Simulation summary

Crystal; Symmetry; Theory; States at the Fermi level per eV per atom of its element (Ca 3d); States at the Fermi level per eV per atom of its element (Zn 3d)
Ca2Mg2Zn; C2/c; r2SCAN; 0.76; 0.005